DFT results

Crystal & Space group & System & Theory & Remark & Highest phonon wavenumber at q = 0 (without LO–TO splitting) [cm⁻¹] \\
\hline
Cd3HgSTe3 & Pm, #6 & at 3 GPa & HSE06 & without LO-TO splitting & 268 \\
AgBiF4 & P4/mmm, #123 & - & PBEsol & without LO-TO splitting & 362 \\
CaYC4 & Cmmm, #65 & under uniaxial strain of +3% in the [001] direction, other dimensions fixed & PBEsol & without LO-TO splitting & 1776 \\
SrCaTi2SnO8 & Cm & - & HSE06 & without LO-TO splitting & 695 \\
ZrRhNiZn & F-43m, #216 & - & HSE06 & without LO-TO splitting & 209 \\
SbO & P-3m1 & - & rVV10 & without LO-TO splitting & 346 \\
Rb3NaAuICl2 & Pm & - & PBEsol & without LO-TO splitting & 148 \\
SrIrF6 & R-3, #148 & - & SevenNet-l3i5 (machine-learned potential) & without LO-TO splitting & 621 \\
LiCuSe & P-6m2, #187 & - & PBEsol & without LO-TO splitting & 241 \\
ZrPd2P2 & P-3m1, #164 & - & SevenNet-0 (machine-learned potential) & without LO-TO splitting & 281 \\
Ca2PtAuP2 & P-6m2 & +4.5% biaxial strain in the (001) plane, other dimensions held & SevenNet-0 (machine-learned potential) & without LO-TO splitting & 248 \\
ZrSn2S3Se3 & P3m1, #156 & uniaxial strain ε = +1.5% along [11-20] & r²SCAN+D3(BJ) & without LO-TO splitting & 329 \\